First-principles data

1. Cu2S3 (space group Fdd2, No. 43): PBE0-1/3 calculated smallest valence-to-conduction band gap at the same k-point 3.098 eV
2. YNiB2 (space group Amm2): r2SCAN meta-GGA DOS within ~0.2 eV of E_F 0.568 states/eV per atom, average band velocity magnitude at E_F 2.842 10⁵ m/s
3. NbWSiC3 (space group P3m1, No. 156), (10-10) in-plane biaxial strain of +1.6%, no out-of-plane cell relaxation: DFT-LDA calculated electronic band gap 0.00 eV
4. LaPtSbO6 (space group P312, No. 149), biaxial ε_∥ = -0.8%, (0001) plane: DFT-LDA elastic strain energy 1.428 meV atom⁻¹, average in-plane stress (tensile positive) -2.048 GPa
5. Hf5In (space group P4/mmm, No. 123): DFT-LDA DOS within ~0.2 eV of E_F 1.181 states/eV per atom
6. silicon(II) sulfide (space group Cmc21, No. 36), (010) in-plane biaxial strain of +3%, no out-of-plane cell relaxation: PBEsol+D3(BJ) calculated electronic band gap 0.23 eV
7. MgDyAlPb2 (space group P3m1, No. 156): HISS DOS within ~0.2 eV of E_F 0.551 states/eV per atom, spin polarization ratio near the Fermi energy -48.47 %, largest local spin magnetic moment μ_spin 4.195 μ_B
8. ZnHgBi2As2 (space group Pm, No. 6): AM05 atomic volume 23.9 Å^3/atom
9. ScCu2 (space group P6/mmm, No. 191), cell parameters taken from ScZn2: DFT (PBEsol) ρλ perpendicular to the c-axis 7.769 10⁻¹⁶ Ω m², c-axis resistivity–mean free path product 15.61 10⁻¹⁶ Ω m²
10. CaCd2ZnS4 (space group R3m, No. 160): r2SCAN meta-GGA lowest zone-center optical phonon frequency (negative if imaginary) 23.26 cm⁻¹
11. Na2SCl4IBr (space group I4): DFT (PBEsol) enthalpy of formation -0.89 eV/atom
12. Mg3ZnO4 (space group Cmmm, No. 65), biaxial ε_∥ = +3.6%, (001) plane: DFT (PBEsol) elastic strain energy 24.83 meV atom⁻¹, average in-plane stress (tensile positive) 11.64 GPa
13. SnPb3F4Br4 (space group Cm), -0.8% uniaxial strain along [010]: optB88-vdW (remark: doubtful: the cells may differ in a second way, such as a distortion that only some of them made, so their differences needn't come from the stated change) elastic strain energy 0.150 meV atom⁻¹, uniaxial stress (tension positive) -0.389 GPa
14. In2Ga3P2Bi3 (space group R3m, No. 160): PET-OMAD-S (machine-learned potential) enthalpy of formation 0.01 eV/atom
15. Mg2BN2Cl (space group C2/c, No. 15): HSE06 hybrid DFT calculated smallest valence-to-conduction band gap at the same k-point 5.230 eV
16. wurtzite magnesium telluride (space group P63mc, No. 186), -1% [11-20] uniaxial strain: DFT (PBEsol) static dielectric constant ε_0 8.0; vs measured: unstrained MgTe (β, wurtzite, P63mc): static permittivity = 6.1